amorphous InGaZnO4 of low density (5.53 g/cm³), O atom (neighbours Ga at 1.90 Å (which has 4 O), Ga at 1.95 Å (4 O), Zn at 2.09 Å (4 O), In at 2.31 Å (4 O); 2.86 Å from the defect) at an O vacancy (charge +2; the missing O was bonded to 1 In and 2 Ga; nearest metals In at 2.1 Å, Ga at 2.6 Å, Ga at 2.6 Å, In at 3.3 Å and Zn at 3.4 Å)
functional: HSE06 ΔSCF on r2SCAN geometries
remark: not checked against measurements; a learned potential made the glass; without the cell's charged background, about 0.2 eV higher per unit of positive charge
ΔEB(O 1s) with respect to the pristine-film O average: 1.51 eV